Calculations on IrB [P6₃/mmc] with PBE yield a formation energy of -0.19 eV/atom.
With r2SCAN+rVV10, we obtain for SbAsSe₃ [P2₁/c] a formation energy of -0.20 eV/atom.
Calculations on scheelite-type AgTcO₄ with r2SCAN yield a formation energy of -1.23 eV/atom.
Calculations on KAlSbH [P3m1] with r2SCAN+rVV10 yield a formation energy of -0.47 eV/atom.